Simulation summary

Q: What does HSE06 (partly with r²SCAN force constants) + T-matrix and Boltzmann transport give for a molybdenum atom occupying a silicon lattice site in 4H-carborundum (4H, Si(k) site, q = +2, free-carrier scattering neglected, directionally averaged) (remark: the same calculation in r2SCAN missed its lab check on dopants that give free carriers; the defect's scattering is probably a little low; from a small supercell, whose images affect the defect strongly)?
A: The defect density threshold for 10% suppression of κph at T = 300 K is 1.8e+18 cm⁻³ and the defect density threshold for 50% suppression of κph at T = 300 K is 4.2e+19 cm⁻³.